DFT results

Crystal  Space group  Case  Functional  Remark  Substitutional energy [eV]
AgAlTe2  Pm  Cd substituting for Ag (site 2 of 4), 1 in 8  DFT (PBEsol)  -  -0.39
Mg$_{2}$TiGeO$_{6}$  R3  $\mathrm{Ga_{Ge}}$, 1 out of 4  DFT (PBEsol)  -  1.91
YZnGaO$_{4}$  R3m  $\mathrm{In_{Zn}}$, 1 out of 4  MACE-MPA-0 (machine-learned potential)  -  0.12
YTi$_{2}$Ga$_{4}$  I4/mmm  $\mathrm{Si_{Ga}}$, 1 out of 16  DFT (PBEsol)  doubtful: it includes the strain energy of another functional's geometry  -0.23
ordered In$_{0.5}$Ga$_{0.5}$As  P3m1  $\mathrm{Zn_{Ga}}$, -1.5% biaxial strain in the (0001) plane, 1/9 doping  PET-MAD-S 1.6 (machine-learned potential)  -  0.43
Mg2SnSiN4  C2  Ge substituting for Si, 1 in 4  DFT (PBEsol)  -  2.30
TaMoS$_{2}$Te$_{2}$  P$\bar{6}$m2  $\mathrm{Sb_{Mo}}$, 1 out of 4  SevenNet-l3i5 (machine-learned potential)  doubtful: it includes the strain energy of another functional's geometry  2.49
Sc5AlN6  C2/m  Ti substituting for Sc (site 1 of 3), 1 in 10  PET-MAD-S 1.6 (machine-learned potential)  -  0.34
Ti$_{3}$W$_{3}$Al$_{2}$C$_{4}$  P$\bar{3}$m1  $\mathrm{Ta_{Ti}}$ (3-fold site), 1 out of 12  r2SCAN meta-GGA  doubtful: it includes the strain energy of another functional's geometry  1.02
HfOs2  P63/mmc  Ti substituting for Hf, 1 in 12  DFT (PBE)  -  0.54
hcp magnesium metal  P6$_{3}$/mmc  $\mathrm{Ag_{Mg}}$, 1 out of 36  DFT-LDA  doubtful: it includes the strain energy of another functional's geometry  -0.25
Sr2SnS4  Ama2  Pb substituting for Sn, 1 in 4  DFT (PBEsol)  -  1.26